Calculated properties

| formula | symmetry | system | experimental value | method | remark | result |
|---|---|---|---|---|---|---|
| chromium monosilicide | P6₃/mmc | (112̄0) facet, film 4.2 angstroms in thickness | - | PBE | - | maximum spin magnetic moment on a single atom 2.090 μB |
| magnesium tin nitride | R3m | neutral Mg-on-Sn antisite defect, 64-atom host supercell | - | HSE06 | - | net spin magnetic moment per cell 2 μB; maximum spin magnetic moment on a single atom 0.689 μB |
| α-cristobalite-like carbon dioxide | - | (100) facet, film 10.2 angstroms in thickness | - | PBE | - | surface formation energy -0.8 J/m2 |
| Al2AsSb | Cm | Ge substituting for Al (site 5 of 6), 16.7% Ge | - | PBE | - | calculated energy of the lowest unoccupied state relative to the highest occupied state 0.000 eV |
| rock-salt ZnO | Fm-3m | - | a = 4.275 Å (rocksalt, powder, 298 K, quenched to 1 bar, X-ray diffraction), density 6.91 g/cm³ (rock salt) | PBE | - | unit-cell edge length a 4.330 Å; density 6.659 g cm⁻³; average nearest-neighbour interatomic distance 2.165 Å; shortest interatomic distance d_min 2.165 Å |
| Ti₂N₂ClBr | - | neutral Br-on-Cl antisite defect in a sheet, 24-atom host supercell | - | r2SCAN | doubtful | electron affinity (EA) 5.6 eV |
| β-brass (CuZn) | Pm3̄m | - | formation enthalpy -24.1 kJ/mol (ordered) | PBE | - | formation enthalpy -0.1 eV per atom |
| Al₂SeS | - | neutral vacancy on the Se sublattice in a sheet, 36-atom host supercell | - | revPBE+D3(BJ) | doubtful | electron affinity (EA) 4.3 eV |
| GeSiO₄ | P2₁/c | (001) facet, film 9.3 angstroms in thickness | - | PBE0@PBE | - | calculated band gap 5.3 eV |
| KRb₂Au₃Sb₂ | R3̄m | neutral vacancy on the Au sublattice, 32-atom supercell, elemental reference states | - | PBE+D3(BJ) | doubtful: it includes the strain energy of another functional's geometry | energy of formation 1.0 eV |
| Ba₄HfZrSi₄O₁₆ | P4 | - | - | LDA | - | atomic volume 15 Å³ per atom |
| In₃NPAs | P3m1 | (112̄0) facet, film 6.0 angstroms in thickness | - | PET-OMat-S (machine-learned potential) | - | surface formation energy 0.5 J/m2 |
| Ti2VCN2 | Immm | (010) surface, 8.3 Å film | - | LDA | - | near-Fermi-level density of states (DOS, window half-width ≈ 0.2 eV) 0.394 states/eV per atom |
| Ge₆SiC | P3m1 | (112̄0) facet, film 9.6 angstroms in thickness | - | PBE | - | E_vac − EF 4.4 eV |
| WZ aluminum arsenide | - | (112̄0) facet, film 4.0 angstroms in thickness | AlAs (F-43m): ionisation energy 6 eV | PBEsol | - | ionization energy 5.7 eV |
| Si₂CGe | Pmn2₁ | (100) facet, film 3.4 angstroms in thickness | - | LDA | - | ionization energy 5.1 eV |